Simulation summary

Within r²SCAN+rVV10, 4H-SiC(0001) with a full H monolayer on the surface Si atoms, after 3.1 nm⁻² of the H have been replaced by I (simulation cell with a 0.98 nm² cross-section parallel to the surface) (remark: on the hexagonally stacked one of this polytype's two terraces; this method missed its lab check on level shifts) is found to have a valence band maximum of the slab's upper half relative to vacuum of -6.66 eV and a LUMO energy of the top half of the slab with respect to the vacuum level of -3.60 eV.